DFT results

[LAK on r2SCAN geometries] amorphous gallium-zinc oxide (1:5 Ga:Zn), Zn atom (neighbours O at 1.89, 1.97 and 2.12 Å; H at 1.62 Å; nearest metal Zn at 2.77 Å; 1.62 Å from the defect) at interstitial H (charge -1; as H on metal; nearest metals Zn at 1.6 Å, Zn at 1.8 Å, Zn at 3.0 Å, Zn at 3.0 Å and Zn at 3.2 Å) (remark: such values missed their lab check; a learned potential made the glass; usually not the lowest form at this charge): ⁶⁷Zn C_Q = 40.5 MHz, quadrupole asymmetry parameter η = 0.30
[DFT-r2SCAN] amorphous indium-zinc oxide (1:2 In:Zn), Zn atom (bonded to 4 O; 3.07 Å from the defect) at an O vacancy with one H 2.5 Å away (charge -1; as H on metal; the missing O was bonded to 1 In and 3 Zn; the metals nearest to the vacant site are In at 1.6 Å, Zn at 1.8 Å, Zn at 1.8 Å, Zn at 2.1 Å and In at 3.4 Å) (remark: such values missed their lab check; a learned potential made the glass; it may ionize in a larger cell; metals trap two of the electrons, and in HSE06 such forms are almost never as stable as charge +1): ⁶⁷Zn C_Q = 15.0 MHz, quadrupole asymmetry parameter η = 0.42
[LAK on r2SCAN geometries] amorphous In-Zn oxide (In:Zn = 2:1), Zn atom (bonded to 4 O; 3.62 Å from the defect) at interstitial H (charge +1; as a hydroxyl; nearest metals In at 2.6 Å, In at 2.7 Å, In at 3.0 Å, In at 3.1 Å and In at 3.1 Å) (remark: such values missed their lab check; a learned potential made the glass; includes a lasting rearrangement of the glass): ⁶⁷Zn C_Q = 34.6 MHz
[LAK on r2SCAN geometries] amorphous multicomponent oxide with In, Ga and Zn cations in a mole ratio of 1:3:2, Zn atom (bonded to 4 O; to 5 O without the defect; 2.16 Å from the defect) at an O vacancy holding one H (charge +1; as H on metal; the missing O was bonded to 2 Ga and 1 Zn; nearest metals Ga at 1.8 Å, Ga at 1.9 Å, Zn at 2.2 Å, Ga at 2.9 Å and Zn at 3.4 Å) (remark: such values missed their lab check; a learned potential made the glass): ⁶⁷Zn C_Q = 52.1 MHz
[LAK on r2SCAN geometries] amorphous multicomponent oxide with In, Ga and Zn cations in a mole ratio of 5:1:6, Zn atom (bonded to 4 O; 3.78 Å from the defect) at an O vacancy holding one H (charge -1; as H on metal; the missing O was bonded to 1 In, 1 Ga and 2 Zn; nearest metals Ga at 1.5 Å, Zn at 1.9 Å, In at 2.0 Å, Zn at 2.7 Å and Zn at 2.8 Å) (remark: such values missed their lab check; a learned potential made the glass; it may ionize in a larger cell; metals trap two of the electrons, and in HSE06 such forms are almost never as stable as charge +1): ⁶⁷Zn C_Q = -19.5 MHz
[HSE06 on r2SCAN geometries] amorphous indium-zinc oxide (1:1 In:Zn), Zn atom (neighbours O at 1.82, 1.90 and 1.93 Å; nearest metal In at 3.02 Å; 2.03 Å from the defect) at an O vacancy (charge +2; the missing O was bonded to 1 In and 2 Zn; nearest metals Zn at 2.0 Å, In at 2.1 Å, Zn at 2.4 Å, Zn at 3.4 Å and Zn at 3.4 Å) (remark: such values missed their lab check; a learned potential made the glass; includes a lasting rearrangement of the glass): ⁶⁷Zn C_Q = 56.1 MHz, quadrupole asymmetry parameter η = 0.54
[LAK on r2SCAN geometries] amorphous multicomponent oxide with In, Ga and Zn cations in a mole ratio of 3:1:1, Zn atom (bonded to 4 O; 2.90 Å from the defect) at an O vacancy (charge +2; the missing O was bonded to 3 In and 1 Zn; nearest metals In at 2.2 Å, In at 2.4 Å, Zn at 2.7 Å, In at 2.7 Å and Zn at 2.9 Å) (remark: such values missed their lab check; a learned potential made the glass): ⁶⁷Zn C_Q = 20.8 MHz
[DFT-r2SCAN] amorphous In-Ga-Zn oxide (In:Ga:Zn = 2:1:3), Zn atom (bonded to 4 O; 2.58 Å from the defect) at an O vacancy (charge +2; the missing O was bonded to 2 In and 2 Zn; nearest metals Zn at 1.8 Å, In at 2.6 Å, Zn at 2.6 Å, In at 2.7 Å and In at 3.4 Å) (remark: such values missed their lab check; a learned potential made the glass; includes a lasting rearrangement of the glass): ⁶⁷Zn C_Q = 18.5 MHz, quadrupole asymmetry parameter η = 0.67
[HSE06 on r2SCAN geometries] amorphous gallium-zinc oxide (1:1 Ga:Zn), Zn atom (bonded to 4 O; 3.64 Å from the defect) at an O vacancy holding two H (charge +2; as one H on metal and a hydroxyl; the missing O was bonded to 2 Ga and 1 Zn; nearest metals Ga at 1.7 Å, Ga at 1.9 Å, Zn at 2.3 Å, Zn at 2.7 Å and Ga at 3.4 Å) (remark: such values missed their lab check; a learned potential made the glass; the sign means little, as η is near 1): ⁶⁷Zn C_Q = 24.4 MHz
[DFT-r2SCAN] amorphous multicomponent oxide with In, Ga and Zn cations in a mole ratio of 3:1:2, Zn atom (bonded to 5 O; 3.62 Å from the defect) at interstitial H (charge -1; as a hydroxyl; nearest metals Ga at 2.4 Å, Ga at 2.5 Å, In at 2.6 Å, In at 2.7 Å and Zn at 3.2 Å) (remark: such values missed their lab check; a learned potential made the glass; it may ionize in a larger cell; metals trap two of the electrons, and in HSE06 such forms are almost never as stable as charge +1): ⁶⁷Zn C_Q = 8.9 MHz, quadrupole asymmetry parameter η = 0.38
[LAK on r2SCAN geometries] amorphous multicomponent oxide with In, Ga and Zn cations in a mole ratio of 1:3:6, Zn atom (bonded to 3 O and 1 H; to 4 O without the defect; 1.72 Å from the defect) at an O vacancy holding one H (charge +1; as H on metal; the missing O was bonded to 1 Ga and 2 Zn; nearest metals Zn at 1.8 Å, Ga at 1.8 Å, Ga at 2.8 Å, Zn at 2.9 Å and Zn at 3.4 Å) (remark: such values missed their lab check; a learned potential made the glass): ⁶⁷Zn C_Q = -11.6 MHz
[LAK on r2SCAN geometries] amorphous Ga-Zn oxide (Ga:Zn = 1:2), Zn atom (bonded to 4 O; to 5 O without the defect; 2.31 Å from the defect) at an O vacancy holding one H (charge -1; as H on metal; the missing O was bonded to 1 Ga and 3 Zn; nearest metals Zn at 1.8 Å, Zn at 1.9 Å, Ga at 2.3 Å, Zn at 2.4 Å and Zn at 3.3 Å) (remark: such values missed their lab check; a learned potential made the glass; metals trap two of the electrons, and in HSE06 such forms are almost never as stable as charge +1; includes a lasting rearrangement of the glass): ⁶⁷Zn C_Q = -25.1 MHz